mBJ predicts that F4KMgNa (I4mm, tetragonal) (-3.6% biaxial strain in the (001) plane) (remark: doubtful) has a directionally averaged hole effective mass (harmonic mean) of 6.512 m_0.
AM05 gives CaIn2Te4 (I-4, tetragonal) a directionally averaged hole effective mass (harmonic mean) of 1.094 m_0, an isotropic shear modulus μ (Hill approximation) of 6.96 GPa, a VRH Young's modulus of 18.82 GPa, a c11 of 57.13 GPa and a c12 of 19.42 GPa.
PBEsol+D3 gives CdS2TeZn2 (Imm2, orthorhombic) a directionally averaged hole effective mass (harmonic mean) of 0.517 m_0.
PBE+D3(BJ) gives GeN4Si2 (P2_1/m, monoclinic) (+1.5% shear strain between [010] and [100]) a directionally averaged hole effective mass (harmonic mean) of 1.101 m_0.
r2SCAN predicts that KTaO3 (Pm-3m) (-3% biaxial strain in the (001) plane) (remark: doubtful) has a directionally averaged hole effective mass (harmonic mean) of 1.423 m_0.
PBE+D3(BJ) predicts that ordered BiI0.5Br0.5 (Cm, monoclinic) (+1.5% shear strain between [100] and [010]) has a directionally averaged hole effective mass (harmonic mean) of 0.516 m_0, a strain-induced change in total energy of 0.414 meV/atom and a shear stress component of 0.242 GPa.
PBEsol predicts that AlGaInO6Sc (Cm, monoclinic) (+1.5% biaxial strain in the (001) plane, other dimensions held) (remark: doubtful) has a directionally averaged hole effective mass (harmonic mean) of 3.284 m_0.
r2SCAN predicts that C3GeO8 (C2, monoclinic) (+3% uniaxial strain along [100]) has a directionally averaged hole effective mass (harmonic mean) of 2.020 m_0, a strain-induced change in total energy of 3.142 meV/atom and a uniaxial stress (tension positive) of 4.165 GPa.
PBE gives GaAlN2 (P3m1) (+1% uniaxial strain along [1-100]) a directionally averaged hole effective mass (harmonic mean) of 0.610 m_0, a strain-induced change in total energy of 0.995 meV/atom and a uniaxial stress (tension positive) of 2.967 GPa.
PBE gives Ca2F6Sr (I4/mmm, tetragonal) (+2% biaxial strain in the (001) plane, other dimensions held) (remark: doubtful) a directionally averaged hole effective mass (harmonic mean) of 2.019 m_0.
GLLB-SC predicts that calcite-type zinc(II) carbonate has a directionally averaged hole effective mass (harmonic mean) of 2.108 m_0.
GLLB-SC gives B3Ga2N3P2 (Cm, monoclinic) (at 15 GPa) a directionally averaged hole effective mass (harmonic mean) of 0.398 m_0.